When Ir<sub>10</sub>Au<sub>16</sub>Be<sub>14</sub>Zn<sub>4</sub>Al (001) [#87] (slab: large) is calculated with DFT (r2SCAN), the E<sub>ads</sub>(H) from r2SCAN is -0.02 eV, the E<sub>ads</sub>(O) from r2SCAN is 1.48 eV and the hydrogen adsorption energy minus oxygen adsorption energy with the r2SCAN meta-GGA functional is -1.50 eV. We ran r2SCAN with the RPA's correction on Mn<sub>6</sub>AlSi [#123] and found that its RPA-corrected average energy of a set of vacancies is 1.95 eV. We ran DFT (r2SCAN) on Mn<sub>3</sub>GaN (310) [#221] and found that its workfunction is 4.0 eV. When Lu<sub>17</sub>HfZr<sub>7</sub>Al<sub>15</sub>C<sub>32</sub> [#8] is calculated with DFT (r2SCAN), the net magnetic moment μ is 0.0 μB/atom. When Na<sub>2</sub>CaGeO<sub>4</sub> [#82] is calculated with hybrid DFT (HSE06), the formation energy per atom is -2.1 eV/atom. When In<sub>7</sub>Ga<sub>8</sub>Al<sub>16</sub>IrO<sub>48</sub> [#1] is calculated with DFT (r2SCAN), the bulk modulus K is 163 GPa. When ScHf<sub>3</sub>Al<sub>8</sub> [#160] is calculated with DFT (r2SCAN), the net magnetic moment μ is 0.0 μB/atom. We ran DFT (r2SCAN) on Zr<sub>2</sub>WRu<sub>5</sub>B<sub>2</sub> (110) [#127] and found that its surface formation energy is 3.0 J m⁻².